DFT results

| formula | space group | method | formation energy per atom [eV per atom] |
|---|---|---|---|
| AgHg2LaBi2 | P-3m1 | r2SCAN | -0.3 |
| Li5AsO5 | C2/m | r2SCAN | -2.0 |
| ScIrRuB2 | I-4m2 | HSE06 | -0.7 |
| hexagonal RbLiMoO₄ (rubidium lithium molybdate) | P6₃, #173 | PBEsol | -2.2 |